Calculations on the first transition state in the aqueous cleavage of the Si-O bond of SiF3-OTi(OH)3 (a cluster model of a silicate of Ti) by acid hydrolysis with H3O⁺ (3 further explicit waters, etchant at 1 mol/L, associative path; at this point: Si-O forms) with ωB97M-V/SMD//B3LYP-D4 yield a Si-O Wiberg bond order (bond to the leaving group) of 0.79, an intrinsic atomic orbital partial charge on the central silicon atom of 2.06 e, an IAO partial charge of the leaving oxygen atom of -0.88 e and a Wiberg index of the developing Si···O bond of 0.22.
Calculations on the first intermediate in the aqueous cleavage of the Si-O bond of Si(OH)-O at a corner of the cube Si8O12, whose other corners bear H (a cluster model of SiO2) by acid hydrolysis with H3O⁺ (3 further explicit waters, etchant at 1 mol/L, associative path; at this point: adduct) with ωB97M-V/SMD//B3LYP-D4 yield a Si-O Wiberg bond order (bond to the leaving group) of 0.70, an intrinsic atomic orbital partial charge on the central silicon atom of 1.92 e and an IAO partial charge of the leaving oxygen atom of -1.00 e.
Calculations on the third intermediate in the aqueous cleavage of the Si-O bond of Si(OH)3-OC2H5 (a cluster model of deposited SiO2) by water (3 further explicit waters, in pure water, associative path; at this point: adduct) with ωB97M-V/SMD//B3LYP-D4 yield a Si-O Wiberg bond order (bond to the leaving group) of 0.32, an intrinsic atomic orbital partial charge on the central silicon atom of 1.88 e and an IAO partial charge of the leaving oxygen atom of -0.57 e.
Calculations on the first intermediate in the aqueous cleavage of the Si-O bond of Si(OH)2F-OSi(OH)3 (a cluster model of SiO2) by acid hydrolysis with H3O⁺ (2 further explicit waters, etchant at 1 mol/L, associative path; at this point: adduct) with ωB97M-V/SMD//B3LYP-D4 yield a Si-O Wiberg bond order (bond to the leaving group) of 0.67, an intrinsic atomic orbital partial charge on the central silicon atom of 1.95 e and an IAO partial charge of the leaving oxygen atom of -1.02 e.
With ωB97M-V/SMD//B3LYP-D4, we obtain for the intermediate in the aqueous cleavage of the Si-O bond of Si(OH)3-OAs(OH)2 (a cluster model of arsenic-doped oxide) by water (helped by NH3) (3 further explicit waters, etchant at 1 mol/L, associative path; at this point: adduct) a Si-O Wiberg bond order (bond to the leaving group) of 0.53, an intrinsic atomic orbital partial charge on the central silicon atom of 1.84 e and an IAO partial charge of the leaving oxygen atom of -0.96 e.
With ωB97M-V/SMD//B3LYP-D4, we obtain for the TS3 structure on the Si–O cleavage pathway of Si(OH)2F-OSiH3 (a molecular model of SiO2) reacting with HF in water (2 further explicit waters, etchant at 1 mol/L, associative path; at this point: Si-O breaks) a Si-O Wiberg bond order (bond to the leaving group) of 0.22, an intrinsic atomic orbital partial charge on the central silicon atom of 2.00 e and an IAO partial charge of the leaving oxygen atom of -0.86 e.
With ωB97M-V/SMD//B3LYP-D4, we obtain for the second transition state in the aqueous cleavage of the Si-O bond of Si(OH)3-OAs(OH)2 (a cluster model of arsenic-doped oxide) by HF with HCl (3 further explicit waters, etchant at 1 mol/L, its parts already together, associative path; at this point: H transfer) a Si-O Wiberg bond order (bond to the leaving group) of 0.60, an intrinsic atomic orbital partial charge on the central silicon atom of 1.92 e and an IAO partial charge of the leaving oxygen atom of -0.87 e.
With ωB97M-V/SMD//B3LYP-D4, we obtain for the third transition state in the aqueous cleavage of the Si-O bond of Si(OSiH3)3-OH (a cluster model of SiO2) by water (helped by ethylenediamine) (3 further explicit waters, etchant at 1 mol/L, associative path; at this point: H transfer) a Si-O Wiberg bond order (bond to the leaving group) of 0.42, an intrinsic atomic orbital partial charge on the central silicon atom of 1.84 e and an IAO partial charge of the leaving oxygen atom of -0.76 e.
With ωB97M-V/SMD//B3LYP-D4, we obtain for the intermediate in the aqueous cleavage of the Si-O bond of Si(CH3)2(OH)-OSi(OH)3 (a cluster model of a low-k organosilicate) by HO2⁻ (keeping its O-O bond) (3 further explicit waters, etchant at 1 mol/L, associative path; at this point: adduct) a Si-O Wiberg bond order (bond to the leaving group) of 0.66, an intrinsic atomic orbital partial charge on the central silicon atom of 1.65 e and an IAO partial charge of the leaving oxygen atom of -1.01 e.
Calculations on the first transition state in the aqueous cleavage of the Si-O bond of Si(OH)3-OSO2OH (a cluster model of SiO2 in sulfuric acid) by HO2⁻ (keeping its O-O bond) (3 further explicit waters, etchant at 1 mol/L, associative path; at this point: Si-O forms) with ωB97M-V/SMD//B3LYP-D4 yield a Si-O Wiberg bond order (bond to the leaving group) of 0.58, an intrinsic atomic orbital partial charge on the central silicon atom of 1.89 e, an IAO partial charge of the leaving oxygen atom of -0.96 e and a Wiberg index of the developing Si···O bond of 0.22.
With ωB97M-V/SMD//B3LYP-D4, we obtain for the first transition state in the aqueous cleavage of the Si-O bond of SiF-O at a corner of the prism Si6O9, on the edge between its two triangles, whose other corners bear H (a cluster model of SiO2) by F⁻ (3 further explicit waters, etchant at 1 mol/L, associative path; at this point: Si-F forms) a Si-O Wiberg bond order (bond to the leaving group) of 0.72, an intrinsic atomic orbital partial charge on the central silicon atom of 1.98 e, an IAO partial charge of the leaving oxygen atom of -1.00 e and a Wiberg index of the developing Si···F bond of 0.10.